DFT results

Formula & Symmetry & Theory & Volume [Å³/atom] \\
\hline
Li4SeO5 & I4/m, #87 & r2SCAN & 8.4 \\
GaGeTe & R-3m & vdW-DF3-opt2 & 28.1 \\
WMo2O7 & Pc, #7 & r²SCAN+rVV10 & 11.5 \\
MoSbS4 & P21/c, #14 & r²SCAN+rVV10 & 22.5 \\
ZrTaV2Se6 & P21, #4 & r²SCAN+rVV10 & 20.7 \\
RuRhAl2 & P4/mmm, #123 & r2SCAN & 13.2 \\
MgMoO & P21/m, #11 & r2SCAN & 11.5 \\
Sr2MoO5 & P21/c & r2SCAN & 17.0 \\
CoGaNbS4 & P-4m2 & r²SCAN+rVV10 & 17.4 \\
SiS3 & P-1 & r²SCAN+rVV10 & 24.9 \\
NaNiOsO4 & Pmc21 & r²SCAN+U & 10.6 \\
MnFe3Co3Rh & P4/mbm, #127 & r2SCAN & 12.1 \\